{"compound": "ordered Zr0.5Ti0.5RuTe", "space_group": "P-4m2", "method": "DFT (r2SCAN)", "bulk modulus [GPa]": 154}
{"compound": "CsCl-type LuIr", "method": "DFT (r2SCAN)", "bulk modulus [GPa]": 160}